NdScTe₆ (space group Pmmn, #59); r²SCAN+rVV10; ρ: 6.66 g/cm^3; energy relative to the most stable decomposition products: 43 meV atom⁻¹; DOS at EF: 0.25 per eV per atom